ScZrVMn (#47)
functional: SevenNet-l3i5 (machine-learned potential)
remark: not the ground state
lowest ω_opt(Γ) (< 0 if imaginary): 72.22 cm^-1

ordered Mg0.75Zn0.25O (#123), -4.5% uniaxial strain along [001], other dimensions held
functional: LDA
lowest ω_opt(Γ) (< 0 if imaginary): 152.5 cm^-1
orientationally averaged electronic relative permittivity εr,∞: 3.488
polarization-averaged long-wavelength refractive index: 1.868
extraordinary minus ordinary refractive index: -0.057

cubic K2SiF6, -1.6% uniaxial strain along [001]
functional: PBE
lowest ω_opt(Γ) (< 0 if imaginary): 35.36 cm^-1
orientationally averaged electronic relative permittivity εr,∞: 1.861
polarization-averaged long-wavelength refractive index: 1.364
extraordinary minus ordinary refractive index: -0.002
measured: unstrained K2SiF6 (I1_1 type, Fm-3m): refractive index = 1.3391 (at 589 nm)

Pb2GeSe3 (P-3m1)
functional: LDA
lowest ω_opt(Γ) (< 0 if imaginary): -32.49 cm^-1

MgCdSSe (#156), -2.4% biaxial strain in the (10-10) plane
functional: PBE
lowest ω_opt(Γ) (< 0 if imaginary): 55.15 cm^-1
orientationally averaged electronic relative permittivity εr,∞: 5.444
polarization-averaged long-wavelength refractive index: 2.333

Ba2AlTaO6 (#123)
functional: PBEsol
lowest ω_opt(Γ) (< 0 if imaginary): 105.7 cm^-1

LaLi2In (#225), at 1 GPa
functional: PET-OMat-S (machine-learned potential)
lowest ω_opt(Γ) (< 0 if imaginary): 98.09 cm^-1

LaYH6O6 (P-6)
functional: PBEsol
lowest ω_opt(Γ) (< 0 if imaginary): -195.9 cm^-1
orientationally averaged electronic relative permittivity εr,∞: 3.484
polarization-averaged long-wavelength refractive index: 1.867
extraordinary minus ordinary refractive index: 0.072

Zn2SSe (P3m1), -1.2% biaxial strain in the (0001) plane
functional: PBEsol
lowest ω_opt(Γ) (< 0 if imaginary): 31.85 cm^-1
orientationally averaged electronic relative permittivity εr,∞: 6.704
polarization-averaged long-wavelength refractive index: 2.589

ordered IrGe0.125Si0.875 (#8)
functional: MACE-MPA-0 (machine-learned potential)
lowest ω_opt(Γ) (< 0 if imaginary): 33.05 cm^-1

ordered Mg0.5Zn0.5Se (#166)
functional: PBEsol
lowest ω_opt(Γ) (< 0 if imaginary): 56.41 cm^-1

ordered Rb0.5K1.5Se (#191)
functional: PET-OMAD-S (machine-learned potential)
lowest ω_opt(Γ) (< 0 if imaginary): -35.14 cm^-1

ordered Mg0.2Zn0.8O (#82)
functional: rigid-ion Morse (force field)
lowest ω_opt(Γ) (< 0 if imaginary): 163.5 cm^-1

K5CuSb2 (R-3m), +1.2% biaxial strain in the (0001) plane
functional: PBEsol
lowest ω_opt(Γ) (< 0 if imaginary): 34.95 cm^-1

CrFeB4 (#187)
functional: PET-OMat-S (machine-learned potential)
lowest ω_opt(Γ) (< 0 if imaginary): 259.2 cm^-1

TaNbP2 (Imm2), +0.5% uniaxial strain along [100]
functional: PBEsol
remark: doubtful: the k-mesh, or the interpolation on it, may be too coarse
lowest ω_opt(Γ) (< 0 if imaginary): 160.9 cm^-1